gaseous SeCl(NHtBu)⁺, doublet, cation of: (tert-butylamido)chloroselenium by ωB97X-D3(BJ) (remark: the ion is at best metastable) → Se Hirshfeld charge 0.49 e, Cl Hirshfeld charge 0.07 e, Hirshfeld charge on the tert-butylamido ligand 0.44 e, Hirshfeld spin density on Se 0.47, Hirshfeld spin density on Cl 0.06, tert-butylamido ligand spin population (Hirshfeld) 0.47